We ran r2SCAN+rVV10 shifted to the HSE06 gap on Sr2SiSe2S2 in #11 and found that its direct absorption onset at α = 1 μm⁻¹ is 3.75 eV, its calculated energy difference ΔE (absorption onset minus band gap) is 0.28 eV, its direct absorption onset at α = 10 μm⁻¹ is 4.48 eV, its linear absorption coefficient (direct transitions, 589 nm) is 0.00 per μm and its ideal solar conversion efficiency of a 0.5 micron thick PV cell without phonon-assisted absorption is 0.5 %.
When C8H10O5 in #4 is calculated with r2SCAN+rVV10 shifted to the HSE06 gap, the direct absorption onset at α = 1 μm⁻¹ is 4.94 eV, the calculated energy difference ΔE (absorption onset minus band gap) is 0.00 eV, the direct absorption onset at α = 10 μm⁻¹ is 4.96 eV, the linear absorption coefficient (direct transitions, 589 nm) is 0.00 per μm and the ideal solar conversion efficiency of a 0.5 micron thick PV cell without phonon-assisted absorption is 0.0 %.